First-principles data

At the r2SCAN meta-GGA level, scandium on the tantalum site (Sc<sub>Ta</sub>) (next to 3 Au, 1 Ta and 12 V) in Ta<sub>3</sub>V<sub>8</sub>Au (P3m1) (Sc doping level: 16.7%) shows a density of states within about 0.4 eV of the Fermi level of 0.958 states/eV per atom.